First-principles data

- InGaZnO4 with an amorphous structure, In atom (bonded to 6 O at 2.07 to 2.43 Å), defect-free, quenched sample 8: r²SCAN (remark: such values missed their lab check, which had only other elements; a learned potential made the glass) quadrupole coupling C_Q of ¹¹⁵In -291 MHz, field-gradient asymmetry η 0.54